Computed values

At the HSE06+D3(BJ)//r2SCAN+rVV10 level, Sb2/4H-SiC(0001):H (one H on each top-layer Si) (unreacted with the surface) (remark: the same calculation in r2SCAN+rVV10 missed its lab check) shows an energy of the heaped or upright form less the flat-lying form of 0.08 eV. According to rev-vdW-DF2, Rh(Me-amd)(CO)2 adsorbed on Rh(111) precovered with 10.2 H per nm² (1.57 nm² cell, Me-amd: N,N'-dimethylacetamidinate) (remark: a ligand is bound by another atom than usual) has a net Bader charge on the adsorbate of -0.22 e, a work function change on adsorption of -0.94 eV and a highest harmonic wavenumber of the adsorbate of 3041 cm-1.